Calculated properties

silicon, complex of a substitutional gold dopant and an interstitial sodium atom, charge -1, spin 1/2, about C1 symmetry, nucleus: Si with 4 Si at 2.35 to 2.36 Å, 5.89 Å from the atom with the most spin
functional: HSE06
remark: the isotropic part lacks core polarization
isotropic ²⁹Si hyperfine coupling a: -22.2 MHz
axial ²⁹Si hyperfine coupling b (A∥ = a + 2b): -3.71 MHz

4H-SiC (space group P63mc), Ga on Si's site next to interstitial O, 4H polytype, charge 0, spin 1/2, on the quasi-cubic site of Si, about Cs symmetry, nucleus: Si with 4 C at 1.86 to 1.89 Å, 4.46 Å from the atom with the most spin, mean of 2 alike
functional: PBEsol on HSE06 geometries
remark: the isotropic part lacks core polarization
isotropic ²⁹Si hyperfine coupling a: -14.4 MHz
axial ²⁹Si hyperfine coupling b (A∥ = a + 2b): -1.62 MHz